Simulation summary

## CH3OH(ads) → CH3O(ads) + H(ads) on Ru(10-15) at a C2H5 precoverage of 5.9 nm⁻², 1.35 nm² cell
RPBE//rev-vdW-DF2 results
remark: the layer has a lower arrangement that the search missed; the search may have missed a lower arrangement of the layer
transition-state destabilisation relative to the clean surface, both energies referenced to the gas (positive = less stable): 1.35 eV

## the reaction Rh(CH2CHCHCH2)(Cp)* → Rh(Cp)* + CH2CHCHCH2* on Rh(111) precovered with 5.7 NH per nm², 1.57 nm² cell
r²SCAN+rVV10//rev-vdW-DF2 results
remark: the same calculation in rev-vdW-DF2 missed its lab check on clean surfaces' barriers; the barrier may be too high, as the path starts above the reactants' lowest state; the saddle has no imaginary mode on a rigid slab; DFT didn't follow the whole path; the slab's lower magnetic state isn't used; the clean surface's value is doubtful
transition-state destabilisation relative to the clean surface, both energies referenced to the gas (positive = less stable): 2.12 eV

## reaction MoHCp(CO)3* → MoCp(CO)3* + H* on Mo(110) precovered with 1.7 (Cp) per nm², 1.75 nm² cell
RPBE//rev-vdW-DF2 results
remark: the clean surface's value is doubtful
transition-state destabilisation relative to the clean surface, both energies referenced to the gas (positive = less stable): 0.12 eV

## the reaction H2O* → OH* + H* on Ir(111) precovered with 1.9 (MeCp) per nm², 1.61 nm² cell
rev-vdW-DF2 results
remark: this method missed its lab check on clean surfaces' barriers; it binds differently on the clean surface; the clean surface's cell may differ in width
transition-state destabilisation relative to the clean surface, both energies referenced to the gas (positive = less stable): 0.01 eV